{"compound": "B in place of one Ta atom 4.2 Å below the Si-terminated TaSi2(10-12) surface", "system": "B relaxes off the site", "method": "rev-vdW-DF2", "remark": "metastable, as the impurity lies lower away from the site", "height of B above the clean surface's top atoms [Å]": -3.73, "displacement of B from the lattice site [Å]": 1.27, "distance from B to the nearest Si [Å]": 2.00, "distance from B to the nearest Ta [Å]": 2.39, "Bader charge of B [e]": -0.95, "largest displacement of a host atom [Å]": 0.42}
{"compound": "free-standing (-101) slab of monoclinic (P21/c) ZrO2 with 8 cation layers", "system": "with 1 × (O replaced by NH) on each face per 35 Å² cell", "method": "one-shot HSE06 on r²SCAN+rVV10 orbitals and geometries", "remark": "not checked against measurements; sensitive to the arrangement of H; the k-mesh can miss a band edge", "electron affinity (from the bulk band edge, mean of both faces) [eV]": 1.74}